DFT results

[r2SCAN+rVV10] Ba₄P₂I (No. 166): plasma frequency = 0.39 eV, rms Fermi velocity = 1.52 ×10⁵ m/s, resistivity times mean free path = 588 ×10⁻¹⁶ Ω m², lowest plasma frequency = 0.09 eV, highest plasma frequency = 0.47 eV, resistivity times mean free path along best axis = 407 ×10⁻¹⁶ Ω m²
[r2SCAN+rVV10] Y3AlS (Pnma): plasma frequency = 2.06 eV, rms Fermi velocity = 2.86 ×10⁵ m/s, resistivity times mean free path = 36.8 ×10⁻¹⁶ Ω m², lowest plasma frequency = 0.78 eV, highest plasma frequency = 3.35 eV, resistivity times mean free path along best axis = 14.9 ×10⁻¹⁶ Ω m²
[DFT-r2SCAN] Na₂Ti₂Sb₂O (No. 139): plasma frequency = 0.64 eV, rms Fermi velocity = 2.70 ×10⁵ m/s, resistivity times mean free path = 379 ×10⁻¹⁶ Ω m², lowest plasma frequency = 0.20 eV, highest plasma frequency = 0.77 eV, resistivity times mean free path along best axis = 271 ×10⁻¹⁶ Ω m²
[DFT-r2SCAN] LaSn (No. 63): plasma frequency = 2.51 eV, resistivity times mean free path = 30.6 ×10⁻¹⁶ Ω m², lowest plasma frequency = 1.99 eV, highest plasma frequency = 3.18 eV, resistivity times mean free path along best axis = 20.3 ×10⁻¹⁶ Ω m²
[DFT-r2SCAN] Ba₂CaZn₂ (No. 127): plasma frequency = 2.33 eV, rms Fermi velocity = 3.30 ×10⁵ m/s, resistivity times mean free path = 32.6 ×10⁻¹⁶ Ω m², lowest plasma frequency = 2.24 eV, highest plasma frequency = 2.49 eV, resistivity times mean free path along best axis = 29.8 ×10⁻¹⁶ Ω m²
[DFT-r2SCAN] Y8PdZn2 (C2/m): plasma frequency = 1.61 eV, rms Fermi velocity = 2.07 ×10⁵ m/s, resistivity times mean free path = 43.1 ×10⁻¹⁶ Ω m², lowest plasma frequency = 1.19 eV, highest plasma frequency = 1.85 eV, resistivity times mean free path along best axis = 34.3 ×10⁻¹⁶ Ω m²
[r2SCAN+rVV10] CeSb (P4/mmm): plasma frequency = 3.32 eV, rms Fermi velocity = 4.19 ×10⁵ m/s, resistivity times mean free path = 20.5 ×10⁻¹⁶ Ω m², lowest plasma frequency = 2.15 eV, highest plasma frequency = 4.88 eV, resistivity times mean free path along best axis = 10.3 ×10⁻¹⁶ Ω m²
[DFT-r2SCAN] ordered Ba₀.₅Sr₁.₅Mg (No. 123): plasma frequency = 2.92 eV, rms Fermi velocity = 5.12 ×10⁵ m/s, resistivity times mean free path = 32.1 ×10⁻¹⁶ Ω m², lowest plasma frequency = 0.78 eV, highest plasma frequency = 3.53 eV, resistivity times mean free path along best axis = 22.3 ×10⁻¹⁶ Ω m²
[DFT-r2SCAN] Ca₃Ni₆Si₂ (No. 229): plasma frequency = 2.51 eV, rms Fermi velocity = 2.86 ×10⁵ m/s, resistivity times mean free path = 24.2 ×10⁻¹⁶ Ω m²
[r2SCAN+rVV10] Ba₂RhIrSi₂ (No. 115): plasma frequency = 2.27 eV, rms Fermi velocity = 3.51 ×10⁵ m/s, resistivity times mean free path = 35.4 ×10⁻¹⁶ Ω m², lowest plasma frequency = 1.46 eV, highest plasma frequency = 2.59 eV, resistivity times mean free path along best axis = 28.2 ×10⁻¹⁶ Ω m²
[DFT-r2SCAN] BiCrS₂ (No. 13): plasma frequency = 4.50 eV, rms Fermi velocity = 12.2 ×10⁵ m/s, resistivity times mean free path = 29.7 ×10⁻¹⁶ Ω m², lowest plasma frequency = 0.77 eV, highest plasma frequency = 5.70 eV, resistivity times mean free path along best axis = 18.7 ×10⁻¹⁶ Ω m²
[DFT-r2SCAN] Sc3SiN (Cmcm): plasma frequency = 3.11 eV, rms Fermi velocity = 3.27 ×10⁵ m/s, resistivity times mean free path = 19.3 ×10⁻¹⁶ Ω m², lowest plasma frequency = 1.47 eV, highest plasma frequency = 4.92 eV, resistivity times mean free path along best axis = 8.55 ×10⁻¹⁶ Ω m²
[DFT-r2SCAN] Ba₆CuAg (No. 163): plasma frequency = 1.11 eV, rms Fermi velocity = 1.93 ×10⁵ m/s, resistivity times mean free path = 83.9 ×10⁻¹⁶ Ω m², lowest plasma frequency = 1.01 eV, highest plasma frequency = 1.16 eV, resistivity times mean free path along best axis = 80.4 ×10⁻¹⁶ Ω m²
[r2SCAN+rVV10] NaBaH (No. 129): plasma frequency = 1.80 eV, rms Fermi velocity = 4.21 ×10⁵ m/s, resistivity times mean free path = 68.4 ×10⁻¹⁶ Ω m², lowest plasma frequency = 1.64 eV, highest plasma frequency = 1.87 eV, resistivity times mean free path along best axis = 65.5 ×10⁻¹⁶ Ω m²
[DFT-r2SCAN] YZrGa (I4/mmm): plasma frequency = 3.07 eV, rms Fermi velocity = 3.33 ×10⁵ m/s, spin polarisation of current = 17 %
[DFT-r2SCAN] Sr2CuAl (Amm2): plasma frequency = 3.01 eV, rms Fermi velocity = 4.99 ×10⁵ m/s, resistivity times mean free path = 29.3 ×10⁻¹⁶ Ω m², lowest plasma frequency = 1.62 eV, highest plasma frequency = 4.67 eV, resistivity times mean free path along best axis = 13.2 ×10⁻¹⁶ Ω m²
[r2SCAN+rVV10] CuPdS₄ (No. 2): plasma frequency = 2.12 eV, rms Fermi velocity = 3.12 ×10⁵ m/s, resistivity times mean free path = 35.9 ×10⁻¹⁶ Ω m², lowest plasma frequency = 1.21 eV, highest plasma frequency = 2.76 eV, resistivity times mean free path along best axis = 22.4 ×10⁻¹⁶ Ω m²
[DFT-r2SCAN] SrFeN2 (P21/c): plasma frequency = 1.02 eV, rms Fermi velocity = 1.60 ×10⁵ m/s, resistivity times mean free path = 81.6 ×10⁻¹⁶ Ω m², lowest plasma frequency = 0.31 eV, highest plasma frequency = 1.27 eV, resistivity times mean free path along best axis = 56.4 ×10⁻¹⁶ Ω m²
[r2SCAN+rVV10] YMgSb₂ (No. 129): plasma frequency = 3.29 eV, rms Fermi velocity = 6.25 ×10⁵ m/s, resistivity times mean free path = 33.6 ×10⁻¹⁶ Ω m², lowest plasma frequency = 1.44 eV, highest plasma frequency = 3.90 eV, resistivity times mean free path along best axis = 24.3 ×10⁻¹⁶ Ω m²
[r2SCAN+rVV10] Ba₂TaO₄ (No. 12): plasma frequency = 2.19 eV, rms Fermi velocity = 6.04 ×10⁵ m/s, resistivity times mean free path = 63.3 ×10⁻¹⁶ Ω m², lowest plasma frequency = 0.21 eV, highest plasma frequency = 3.10 eV, resistivity times mean free path along best axis = 29.6 ×10⁻¹⁶ Ω m²
[DFT-r2SCAN] Ba₅AgIn₂ (No. 140): plasma frequency = 1.69 eV, rms Fermi velocity = 2.29 ×10⁵ m/s, resistivity times mean free path = 42.0 ×10⁻¹⁶ Ω m², lowest plasma frequency = 1.39 eV, highest plasma frequency = 1.82 eV, resistivity times mean free path along best axis = 37.6 ×10⁻¹⁶ Ω m²
[r2SCAN+U] InW₂O₂F₆ (No. 8): plasma frequency = 2.60 eV, rms Fermi velocity = 7.80 ×10⁵ m/s, resistivity times mean free path = 57.1 ×10⁻¹⁶ Ω m², lowest plasma frequency = 0.02 eV, highest plasma frequency = 4.50 eV, resistivity times mean free path along best axis = 19.0 ×10⁻¹⁶ Ω m²
[DFT-r2SCAN] Ba₂SrZn₂ (No. 65): plasma frequency = 2.27 eV, rms Fermi velocity = 3.54 ×10⁵ m/s, resistivity times mean free path = 38.0 ×10⁻¹⁶ Ω m², lowest plasma frequency = 1.54 eV, highest plasma frequency = 3.18 eV, resistivity times mean free path along best axis = 22.0 ×10⁻¹⁶ Ω m²
[DFT-r2SCAN] Y5Ta2C7 (Cmmm): plasma frequency = 2.29 eV, rms Fermi velocity = 3.57 ×10⁵ m/s, resistivity times mean free path = 38.2 ×10⁻¹⁶ Ω m², lowest plasma frequency = 0.91 eV, highest plasma frequency = 2.86 eV, resistivity times mean free path along best axis = 24.1 ×10⁻¹⁶ Ω m²